Calculated properties

rev-vdW-DF2 predicts that CH₃CH₂CHC adsorbate on Al₃Ti(110), Al-terminated (remark: this method missed its lab check) has a formation energy relative to CH₄(g) and H₂(g) of 3.42 eV.

PBEsol (partly with r²SCAN force constants) + 3- and 4-phonon and isotope scattering gives B3 AlSb (remark: not checked against measurements) a mean phonon relaxation rate 1/τ (T = 300 K, f = 0.5 THz) of 1.7 ns⁻¹, a mean phonon relaxation rate 1/τ (T = 300 K, f = 1 THz) of 3.0 ns⁻¹, a mean phonon relaxation rate 1/τ (T = 300 K, f = 1.5 THz) of 17 ns⁻¹, a mean phonon relaxation rate 1/τ (T = 300 K, f = 2 THz) of 35 ns⁻¹ and a mean phonon relaxation rate 1/τ (T = 300 K, f = 3 THz) of 35 ns⁻¹.

RPBE//rev-vdW-DF2 gives the conversion of adsorbed MoO₂(CH₃)Cl and adsorbed hydrogen into adsorbed MoO₂Cl and adsorbed CH₄ on Mo(321) (remark: this method puts whole depositions too far uphill) an energy of reaction with all species adsorbed separately of -0.02 eV.

HSE06 on r²SCAN+rVV10 geometries gives Ga-doped wurtzite Al₀.₇₅Sc₀.₂₅N with Ga on 16.7% of cation sites ((0001) film, εxx = εyy = +1%, single SQS cell (Al₂₈Sc₁₂Ga₈N₄₈)) (remark: this method missed its lab check) a computed energy band gap (counting any defect levels) of 4.60 eV.

RPBE on r²SCAN+rVV10 geometries gives one W atom on free-standing monolayer h-BN with a six-atom hole (one ring) (remark: the same calculation in r2SCAN+rVV10 missed its lab check) an adsorption energy at the most stable site, relative to the isolated atom (positive = bound) of 6.37 eV and a ΔE at the most stable site, relative to an adatom on the defect-free sheet of -6.48 eV.

HSE06 (partly with r²SCAN force constants) + T-matrix and Boltzmann transport gives the point defect Cl_P in zinc-blende AlP (charge state +2, free-carrier scattering neglected, defect concentration 1 × 10²⁰ cm⁻³, T = 300 K, RTA) (remark: the same calculation in r2SCAN missed its lab check on dopants that give free carriers; the defect's scattering is probably a little low) a vibrational frequency below which modes carry 50% of the phonon heat flux of 3.4 THz and a phonon mean-free-path threshold below which 50% of heat conduction occurs of 57 nm.

HSE06 on r²SCAN geometries predicts that an In atom (bonded to 5 O at 2.08 to 2.20 Å) in a-In–Ga–Zn–O with cation ratio In:Ga:Zn = 1:4:1 (undefected host, quenched structure no. 2) (remark: such values missed their lab check, which had only other elements; a learned potential made the glass) has a ¹¹⁵In C_Q of 97 MHz.

DD-r²SCAN gives As on N's site next to a vacancy of Ga in wurtzite GaN in P63mc (net spin 1 μB at charge 0 and 0 μB at charge -1) (remark: the same atoms are lower as another defect; it has rearranged away from the named sites; one charge is never the lowest (negative U)) a (0/-) thermodynamic transition level above the valence band edge of 3.02 eV and a (0/-) thermodynamic transition level below the conduction band edge of 0.67 eV.

rev-vdW-DF2 gives Ti(C2H4)Br3 adsorbed on Al-terminated γ-TiAl(110) a q_Bader(ads) of -2.24 e, an adsorption-induced work function change at a coverage of one adsorbate per 1.37 nm² of 0.26 eV and a highest harmonic wavenumber of the adsorbate of 2985 1/cm.

RPBE predicts that Zn migration by the vacancy mechanism in C54 TiSi2 in Fddd (path: the lowest for long-range travel along one line, on Ti's site, paired with a vacancy of Ti) (remark: not checked against measurements) has a migration energy ΔEm of 3.55 eV, an activation volume for migration (positive when the barrier increases with pressure) of 11.0 Å3, a strain derivative of the migration barrier for biaxial strain in the (001) plane (tensile positive) of -128 meV/% and a slope of the hopping barrier versus tensile strain for uniaxial loading along [100] of -20 meV/%.

ωB97X-D3(BJ) gives gaseous RuH(CO)3⁺ (singlet, cation of: tricarbonylhydridoruthenium) a zero-point energy of 0.931 eV, a harmonic wavenumber of the lowest-frequency vibration of 81 1/cm and a highest vibrational frequency in the harmonic approximation of 2317 1/cm.

r²SCAN+rVV10 gives the 8-formula-unit cell of brookite TiO₂ with 3 Zr substituted for Ti (single quasirandom supercell with P1 symmetry at zero stress) (remark: not checked against measurements; the brookite cell is partly reconstructed; the brookite cell's phonons weren't tested) a length of the shortest cell axis of 5.180 Å, an intermediate unit-cell length of 5.475 Å, a longest cell parameter of 9.640 Å, a V/Z of 34.15 Å3 and a maximum displacement from an ideal lattice site of 0.65 Å.